DFT results

When Ba<sub>3</sub>FeO<sub>5</sub> (Fmmm, #69) is calculated with r2SCAN+U, the Ba 5p electron count per atom (filled states) is 5.9, the occupied Ba 5p band centre relative to E<sub>F</sub> is -11.43 eV, the Fe 3d electron count per atom (filled states) is 5.8, the occupied Fe 3d band centre relative to E<sub>F</sub> is -5.27 eV, the O 2p electron count per atom (filled states) is 5.2 and the occupied O 2p band centre relative to E<sub>F</sub> is -2.27 eV.